HSE06 at r²SCAN's lattice predicts that Ga on In's site next to interstitial O in bixbyite In2O3 (Ia-3) (charge +1, C1 symmetry) has a d(O–O) at the defect of 1.311 Å.
HSE06-D3(BJ)//r²SCAN+rVV10 gives the reaction Cr* + F* + Hhfac(g) → Cr(hfac)* + HF(g) at a top Cr atom (originally bonded to 5 F) on CrF3(01-12) surface at its five-coordinated site (1.27 nm² supercell) (remark: not checked against measurements) a ΔE of ligand uptake of -1.24 eV.
r²SCAN on HSE06 geometries predicts that the hafnium-hafnium pair (Hf(La)–Hf(La)) in hexagonal lanthanum sesquioxide (charge -1, spin 1/2, about C1 symmetry, nucleus: O with 4 La at 2.31 to 2.57 Å, part of the defect, 5.09 Å from the atom with the most spin) (remark: this charge is never the stable one; the cell is far too small for this state) has a ¹⁷O nuclear quadrupole coupling e²Qq/h of -1.07 MHz and a Voronoi spin population of the atom of 0.002 electrons.
rev-vdW-DF2 gives AlH2(acac) adsorbed on Al/Cu-terminated θ-CuAl2(101) (acac: acetylacetonate) a nearest surface Cu distance from adsorbate Al of 2.48 Å, a shortest Al(adsorbate)–Al(surface) bond length of 3.05 Å, a nearest surface Al distance from adsorbate C of 2.11 Å, a nearest surface Al distance from adsorbate O of 1.92 Å, a nearest surface Cu distance from adsorbate H of 1.60 Å and a maximum C-C bond length within the adsorbate of 1.52 Å.
harmonic transition-state theory on optB88-vdW//rev-vdW-DF2 predicts that Al(CH3)2Cl* → Al(CH3)2* + Cl* on a CoAl(110) slab (Al/Co-terminated) with a preadsorbed Cl coverage of 6.6 nm⁻² (supercell area of 0.91 nm²) (remark: the same calculation in rev-vdW-DF2 missed its lab check on clean surfaces' barriers; the program warned about an electronic state; the layer rearranges into a higher form than its reference, and a lower one may exist; any barrier to entering the layer is left out; no saddle, and the path may rise further; may be too fast, as any rise to the separated fragments isn't counted) has a log10 of the reactive sticking coefficient at 300 °C, neglecting site blocking by the layer of -7.6.
r²SCAN-D4//ωB97X-D3(BJ) predicts that RhH(CO)4 + CH3C(O)OH → Rh(CH3C(O)O)(CO)4 + H2 (protonolysis, gas phase) (remark: the same calculation in ωB97M-V missed its lab check on transition metals' reaction enthalpies) has a ΔrH(298 K) of 44.1 kJ mol⁻¹.
binary-encounter-Bethe (BEB) theory on G0W0 levels//ωB97X-D3(BJ) predicts that gaseous ZnMe(nPr) (name: methyl(propyl)zinc) (remark: this method missed its lab check) has a maximum total ionisation cross section by electron impact of 15.4 Å².
PBEsol on HSE06 geometries predicts that the yttrium-nitrogen pair (Y(Hf)–N(O)) in zircon-type hafnium(IV) silicate (charge 0, spin 1, about Cs symmetry, nucleus: Y with 7 O at 2.19 to 2.38 Å and 1 N at 2.68 Å, part of the defect, 2.68 Å from the atom with the most spin) (remark: the isotropic part lacks core polarization) has an A_iso(⁸⁹Y) of 1.12 MHz and an axial component b of the ⁸⁹Y hyperfine tensor (where A∥ = a + 2b) of -1.21 MHz.
LAK on r²SCAN geometries gives an O atom (bonded to 1 In and 2 Ga; 3.33 Å from the defect) at an O vacancy (charge +2; the missing O was bonded to 2 In and 1 Ga; nearest metals Ga at 2.1 Å, In at 2.2 Å, In at 2.4 Å, Ga at 2.9 Å and Ga at 3.4 Å) in amorphous indium gallium oxide with an atomic In:Ga ratio of 1:2 (remark: such values missed their lab check; a learned potential made the glass) a ¹⁷O quadrupolar coupling constant C_Q of 4.91 MHz.
ωB97M-V/SMD//B3LYP-D4 with 12 explicit outer waters predicts that the aqueous equilibrium [TaO(OH)3(H2O)2] + C6H6O3 ⇌ [Ta(C6H5O3)(OH)4] + 2 H2O (ligand, in any protonation state: maltolate) (remark: not checked against measurements, and ωB97M-V/SMD's mean absolute error on binding constants is 2.5 log units) has a decadic logarithm of Keq at 25 °C of 6.7 and a standard reaction Gibbs energy at 25 °C of -38.1 kJ mol⁻¹.
DD-r²SCAN gives the vacancy-sulfur pair (V(O)–S(O)) in β-gallium sesquioxide (C2/m) (on O bonded to 3 Ga at 1.91 Å on average and O bonded to 3 Ga at 1.87 Å on average, magnetization 1 μB per cell at charge +1 and 0 μB per cell at charge 0, not the lowest-energy form at charge +1) (remark: one charge is never the lowest (negative U)) a mass-weighted displacement ΔQ between charge states +1 and 0 of 3.64 amu^½ Å and a largest atomic displacement between the +1 and 0 charge states of 0.29 Å.
r²SCAN+rVV10 predicts that the band of the bend of SiH bonded to three Si (4 modes per cell) beside the reacting site before the step AsH3(g) → AsH2* + H* (at two bonded surface atoms (bare Si and bare Si)) on otherwise hydrogen-covered silicon (110) face (1.3 nm² surface cell) has a harmonic frequency ω of the band's lowest-frequency mode of 617 1/cm and a highest harmonic frequency in the band of 636 1/cm.
r²SCAN+rVV10 gives polar o-phase ZrO2 (Pca21, No. 29) with Se at an anion-site fraction of 3.12% (stress-free Zr32O62Se2 supercell, uniform polarization switching with interchange of the polar and nonpolar layers) (remark: this method missed its lab check; real films switch at far lower fields) an Ec (intrinsic, max. path slope, forward) of 13.4 MV/cm and an intrinsic switching field from the maximum slope of the energy path, backward of 10.1 MV/cm.
r²SCAN+rVV10//rev-vdW-DF2 predicts that the reaction Al(CH3CH(CH2)CH3)3* → Al(CH3CH(CH2)CH3)2* + CH3CH(CH2)CH3* on Al-terminated RuAl(100) precovered with 1.9 CH3CH(CH2)CH3 per nm² (1.61 nm² cell) (remark: the same calculation in rev-vdW-DF2 missed its lab check on clean surfaces' barriers; the clean surface was searched harder than the layer) has a transition-state destabilisation relative to the clean surface, both energies referenced to the gas (positive = less stable) of -0.08 eV.
PBEsol ΔSCF on r²SCAN+rVV10 geometries predicts that a C atom (bonded to 2 O and C, and to Si of the surface) of intact adsorbed acetic acid on pristine (10-10) facet of β-phase Si3N4 (θ = 0.76 nm⁻²) (remark: not checked against measurements; at best metastable, as a reacted form is lower; a bond of the surface opens) has a C 1s CLS vs. the C site with 2 O and one C as bonded neighbors in gas-phase AcOH of -2.59 eV.
RPBE ΔSCF on r²SCAN+rVV10 geometries gives a C atom (in C4H10N; bonded to 2 H, N and C; one of 2 alike) of reacted Hf(NEt2)4 (split into C12H30HfN3 (on O) and C4H10N (on Mo)) on Mo(110) surface with a 1/2 ML (2×1) oxygen overlayer in threefold sites (θ = 0.55 nm⁻²) (remark: its lab check passed, but had no case like this; other products may be lower) a binding energy of the C 1s photoemission line (zero at the Fermi level, calibrated using one measured line) of 285.16 eV.